{"formula": "a shorted capacitor of polar (Pca21) ZrO2 (111) between Co(0001) electrodes", "case": "6 cation planes thick, hcp Co strained to fit the film, abrupt single-domain model, polarization counted from cubic fluorite", "xc": "r2SCAN+rVV10", "remark": "not checked against measurements; an electrode reconstructed", "out-of-plane E-field in the film (negative if depolarizing) [MV/cm]": 0.4}
{"formula": "SiO2(101) (α-cristobalite, 4.9 single silanols/nm²)", "case": "band of the bend of OH bonded to Hf and Si (one mode per cell) at the reacting site after the step O-HfI3* + H2S → O-HfI2(SH)* + HI (earlier: HfI4 binds at O-H and loses I as HI), 1.6 nm² cell", "xc": "GGA-PBEsol", "remark": "such values missed their lab check in r2SCAN+rVV10; the product may have lower forms", "harmonic vibrational wavenumber ν̃ [1/cm]": 1100}
{"formula": "reactant complex of the gas-phase insertion MoH2(EtCp)2 + SiF2 → MoH(SiHF2)(EtCp)2", "case": "singlet", "xc": "r2SCAN-D4//ωB97X-D3(BJ)", "remark": "not checked against measurements", "ΔH(298 K) relative to separated reactants [kJ/mol]": -64.4}
{"formula": "cubic Mo", "sg": "Im-3m, no. 229", "case": "pair of Ru atoms, each substituting for Mo,, 108-site supercell, 2.92 Å apart, on lattice sites 2.73 Å apart, sharing no host neighbours", "xc": "r²SCAN", "change in total relaxation volume on association of the two defects [Å3]": 0.1, "max. displacement of a matrix atom [Å]": 0.04, "QTAIM atomic charge q(Ru) [e]": -0.78, "d_min(Ru-Mo) [Å]": 2.65, "displacement of Ru from the ideal lattice site [Å]": 0.09}
{"formula": "2H-AlN", "case": "Be dopant on an Al site complexed with a C dopant on a N site, charge -1, spin 1/2, about C3v symmetry, nucleus: Al with 4 N at 1.89 to 1.90 Å, 4.79 Å from the atom with the most spin, mean of 3 alike", "xc": "PBEsol on HSE06 geometries", "remark": "the isotropic part lacks core polarization", "²⁷Al isotropic hyperfine coupling constant [MHz]": 9.34, "²⁷Al anisotropic hyperfine constant b (A∥ = a + 2b) [MHz]": 1.28}
{"formula": "amorphous gallium zinc oxide with an atomic Ga:Zn ratio of 1:2", "case": "O atom (bonded to 1 Ga and 2 Zn; 2.61 Å from the defect) at interstitial H (charge -1; as a hydroxyl; nearest metals Zn at 2.4 Å, Zn at 2.4 Å, Ga at 2.5 Å, Zn at 2.9 Å and Zn at 3.1 Å)", "xc": "r²SCAN", "remark": "such values missed their lab check; a learned potential made the glass; metals trap two of the electrons, and in HSE06 such forms are almost never as stable as charge +1; includes a lasting rearrangement of the glass", "nuclear quadrupole coupling constant C_Q of ¹⁷O [MHz]": 5.00, "quadrupole asymmetry parameter η": 0.14}
{"formula": "interstitial S in the subsurface of Si-terminated IrSi(011)", "case": "axes b < a < c, 1.3 S atoms/nm², most stable site 2.15 to 4.3 Å deep", "xc": "RPBE on rescaled rev-vdW-DF2 geometries", "remark": "the same calculation in rev-vdW-DF2 missed its lab check on pure metals; a whole plane shifted sideways, so it may depend on the slab's size", "absorption energy E_abs (S from gaseous H2S minus H2, negative values exothermic) [eV]": 2.95, "relative energy vs. surface S [eV]": 3.68}
{"formula": "Si dangling bond bonded to two Si atoms and one Ge atom near the SiO2/strained Si0.5Ge0.5(001) interface, Si0.5Ge0.5 at the in-plane lattice constant of Si", "case": "0.8 Å into the Si0.5Ge0.5 from interface 2, total charge 0, reaction: Si-H + H′2 → Si-H′ + HH′", "xc": "HSE06", "remark": "one path at one site in one model; this method missed its lab check", "reactant-state energy measured from the neutral passivated site and a gas-phase H2 molecule at infinite separation [eV]": 0.33, "ΔE_TS relative to a lone neutral passivated DB and H2 gas [eV]": 2.70, "final-state energy E_FS measured from the neutral passivated site and gas-phase H2 at infinite separation [eV]": 0.69}
{"formula": "the gas-phase dissociative ionization e⁻ + NbCl5(py) → NbCl4(py)⁺ + Cl + 2 e⁻", "case": "py: pyridine", "xc": "PBE0-D3(BJ)//ωB97X-D3(BJ)", "remark": "not checked against measurements", "thermochemical onset at 0 K [eV]": 9.97}
{"formula": "C on Si's site with added F near the interface of nitrided SiO2 on the polar faces of 4H-SiC", "case": "3.2 Å into the 4H-SiC from interface 1, the Si face, (0001), of 4H-SiC against nitrided SiO2", "xc": "TASK", "remark": "one site in one model; the same calculation in HSE06 missed its lab check", "E(0/-1) − E_V in terms of the 4H-SiC valence band edge [eV]": 2.09}
{"formula": "diffusion of the pair of substitutional W and a vacancy on Al sites along the Σ5 (310)[001] symmetric tilt grain boundary in CsCl-type RhAl", "xc": "RPBE", "remark": "not checked against measurements; not relaxed in its magnetic state", "diffusion barrier along [001] [eV]": 1.71, "lowest activation energy for migration along the boundary minus that in the bulk [eV]": -1.66, "migration barrier in the easiest direction minus the bulk's, plus the segregation energy [eV]": -2.75}
{"formula": "amorphous InGaZnO_x (In/Ga/Zn molar ratio 1/4/1)", "case": "O atom (neighbours Ga at 1.87 Å (which has 4 O), Zn at 1.89 Å (4 O), Ga at 1.90 Å (5 O)), defect-free, quenched sample 5, 1 eV broadening, energy scale calibrated to ZnO's measured peak", "xc": "r2SCAN with a full core hole", "remark": "not checked against measurements; a learned potential made the glass", "O K-edge σ_abs at peak 1 of 2 [Mb]": 1.42, "X-ray absorption cross-section σ at the 2nd of 2 O K-edge peaks [Mb]": 0.44}
{"formula": "C on Ga's site with added H near the interface of Al2O3 on GaN(0001)", "case": "3.3 Å into the GaN from interface 1, the Ga face, (0001), of GaN against Al2O3", "xc": "HISS", "remark": "one site in one model; the passivant doesn't stay bonded at the defect; not checked against measurements", "ΔE(passivation) with H2 molecules as the source or sink of atoms, for ε_F at midgap in GaN (negative values exothermic) [eV]": -1.27}
{"formula": "cubic Pt-Al compound PtAl2", "sg": "Fm-3m, no. 225", "case": "free-standing (100) nanofilm (thickness 0.49 nm), 3 atomic layers, both faces Al-terminated, 300 K, current along [001]", "xc": "RPBE on rescaled r2SCAN geometries", "remark": "not checked against measurements", "ballistic conductance per unit width for a Fermi level shift of -0.2 eV [G₀/nm]": 4.89, "ballistic conductance per unit width for a Fermi level shift of -0.1 eV [G₀/nm]": 4.98, "ballistic conductance per unit width for a Fermi level shift of +0.1 eV [G₀/nm]": 4.77, "ballistic conductance per unit width for a Fermi level shift of +0.2 eV [G₀/nm]": 4.69}
{"formula": "N diffusion in bulk Ru", "xc": "RPBE", "remark": "the same calculation in r2SCAN missed its lab check", "ΔE_sub of N relative to the most stable N state there [eV]": 1.47, "interstitial N energy relative to the most stable N site there [eV]": 0.00}
{"formula": "fluorinated α-Al2O3(0001), with 15.3 F per nm²", "case": "ligand transfer F* + TaCl5 → Cl* + TaFCl4, which hands Cl to a top Al atom (originally bonded to 3 O and 3 F), 1.37 nm² cell", "xc": "rev-vdW-DF2//r2SCAN+rVV10", "remark": "r2SCAN+rVV10 missed its lab check on barriers; a lower path may exist; a surface atom is also pulled from its site; the product has a lower form", "overall barrier height with desorption, max(E_j − E_i) for state j after state i [eV]": 2.51}